Pb2CuTeO6 (I4/m), F substituting for O (1-fold site), 1 in 30
functional: DFT (r2SCAN)
total spin magnetic moment of the cell: 4 Bohr magnetons
maximum spin magnetic moment on a single atom: 0.653 Bohr magnetons

tetragonal Li$_2$HgI$_4$ (lithium mercury iodide) (P$\bar{4}$2m), neutral iodine vacancy (VI), supercell size: 28 atoms
functional: DFT (PBE)
total spin magnetic moment of the cell: 0.924 Bohr magnetons
maximum spin magnetic moment on a single atom: 0.234 Bohr magnetons

Cr$_3$AlO$_4$Cl$_4$, neutral chromium vacancy (VCr) (6-fold site) in a sheet, supercell size: 24 atoms
functional: DFT (r2SCAN)
total spin magnetic moment of the cell: 12 Bohr magnetons
maximum spin magnetic moment on a single atom: 2.600 Bohr magnetons

KBe2BO3F2 (R32), As substituting for O, 1 in 12
functional: PBE+D3(BJ)
total spin magnetic moment of the cell: 1 Bohr magnetons
maximum spin magnetic moment on a single atom: 0.371 Bohr magnetons

hexagonal InGaS$_2$ (indium gallium sulfide) (P$\bar{6}$m2), cadmium atom occupying an indium lattice site (CdIn), 25% Cd substitution
functional: r²SCAN+D3(BJ)
remark: doubtful
total spin magnetic moment of the cell: 0.219 Bohr magnetons
maximum spin magnetic moment on a single atom: 0.045 Bohr magnetons

BaCaF4 (R-3m), Na substituting for Ba, 1 in 4
functional: DFT (PBE)
total spin magnetic moment of the cell: 1 Bohr magnetons
maximum spin magnetic moment on a single atom: 0.175 Bohr magnetons

rhombohedral Mg$_3$ZnO$_4$ (magnesium zinc oxide) (R$\bar{3}$m), hydrogen atom occupying an oxygen lattice site (HO) (next to 3 Mg and 3 Zn), 1/16 substitution
functional: mBJ
remark: doubtful
total spin magnetic moment of the cell: 0.125 Bohr magnetons
maximum spin magnetic moment on a single atom: 0.011 Bohr magnetons

filled skutterudite LaFe$_4$Sb$_{12}$, neutral boron at an interstitial site ($\mathrm{B_{i}}$), supercell size: 34 atoms
functional: DFT (PBE)
remark: doubtful
total spin magnetic moment of the cell: 0.710 Bohr magnetons
maximum spin magnetic moment on a single atom: 0.276 Bohr magnetons

sphalerite-type CdSe, neutral cadmium vacancy (VCd), supercell size: 32 atoms
functional: PBE+D4
remark: doubtful
total spin magnetic moment of the cell: 0.000 Bohr magnetons

trigonal Ga$_2$InN$_3$ (gallium indium nitride) (P3m1), neutral gallium vacancy (VGa) (site 2 of 2), supercell size: 24 atoms
functional: DFT (PBEsol)
remark: doubtful: the moment doesn't fit the electron count, so bands are partly filled on this k-mesh
total spin magnetic moment of the cell: 2.818 Bohr magnetons
maximum spin magnetic moment on a single atom: 0.477 Bohr magnetons

monoclinic SiGe$_5$N$_8$ (Pm), neutral nitrogen vacancy (VN) (site 7 of 8), supercell size: 28 atoms
functional: DFT (PBEsol)
remark: doubtful
total spin magnetic moment of the cell: 0.168 Bohr magnetons
maximum spin magnetic moment on a single atom: 0.036 Bohr magnetons

zincblende TiC (F$\bar{4}$3m), boron atom occupying a carbon lattice site (BC), 1/16 substitution
functional: DFT (PBEsol)
remark: doubtful
total spin magnetic moment of the cell: 0.323 Bohr magnetons
maximum spin magnetic moment on a single atom: 0.025 Bohr magnetons

wurtzite MgO, nitrogen atom occupying an oxygen lattice site (NO), 2.78% N substitution
functional: r²SCAN+rVV10
total spin magnetic moment of the cell: 1 Bohr magnetons
maximum spin magnetic moment on a single atom: 0.613 Bohr magnetons

trigonal Cd$_2$MnS$_3$ (cadmium manganese sulfide) (P3m1), indium atom occupying a cadmium lattice site (InCd) (site 2 of 2), 25% In substitution
functional: DFT (PBEsol)
remark: not the ground state; doubtful: the moment doesn't fit the electron count, so bands are partly filled on this k-mesh
total spin magnetic moment of the cell: 9.286 Bohr magnetons
maximum spin magnetic moment on a single atom: 4.241 Bohr magnetons

hexagonal Sr$_6$AlGaN$_6$ (strontium aluminum gallium nitride) (P$\bar{6}$), carbon atom occupying a nitrogen lattice site (CN) (next to 1 Ga), 1/12 substitution
functional: r²SCAN+D3(BJ)-ATM
total spin magnetic moment of the cell: 1 Bohr magnetons
maximum spin magnetic moment on a single atom: 0.462 Bohr magnetons

triclinic Si$_5$Ge$_7$N$_{16}$ (P1), neutral nitrogen vacancy (VN) (site 16 of 16), supercell size: 28 atoms
functional: DFT (PBE)
remark: doubtful
total spin magnetic moment of the cell: 0.332 Bohr magnetons
maximum spin magnetic moment on a single atom: 0.082 Bohr magnetons